First-principles data

orthorhombic VCr2BO6 in Pna2_1, #33 was studied in r²SCAN, where its K_0 equals 211 GPa.